Simulation summary

Formula & Symmetry & Case & Functional & Remark & Mean electron effective mass [electron masses] \\
\hline
monoclinic BaSbO3 & C2/m & - & PBEsol & doubtful & 0.27 \\
orthorhombic Ag3PS4 & Pmn21 & - & r2SCAN & - & 0.25 \\
trigonal Li2ThBi2 & P-3m1 & at a pressure of 1 GPa & HSE06 & - & 0.32 \\
monoclinic C12H16CdN2S8 & C2/m & (010) in-plane biaxial strain of -1.6% & rVV10 & - & 1.39 \\
pyrite-type SiN2 & - & (001) in-plane biaxial strain of +1.2% & optB86b-vdW & - & 0.65 \\
tetragonal Pb2AlTaO6 & P4/mmm & - & rMS-RPBEl & doubtful & 0.43 \\
cubic Cs2AgIrCl6 & Fm-3m & - & HSE06 & - & 0.39 \\
rhombohedral KNbO3 & R3m & +1.5% shear strain between [11-20] and [1-100] & LDA & - & 0.40 \\
Cu3AuS2 & R32 & +4.5% uniaxial strain along [0001] & r2SCAN & - & 0.60 \\
rhombohedral PbIn2SnO6 & R-3 & at a pressure of 3 GPa & PBEsol & - & 0.28 \\
monoclinic W4S3Se5 & Pm & (001) in-plane biaxial strain of +1.6% & MS2 & - & 0.46 \\
triclinic C12H12N2S2 & P-1 & at a pressure of 3 GPa & HSE06+D3 & - & 0.97 \\
rhombohedral Y3ScO6 & R-3 & - & r2SCAN & - & 0.59 \\
monoclinic C5FeO5 & C2/c & at a pressure of 0.5 GPa & rVV10 & - & 4.51 \\
Co4P6N12S & I-43m & - & r2SCAN & not the ground state & 2.09 \\
FrCrS2 & R-3m & - & MS2 & - & 0.46 \\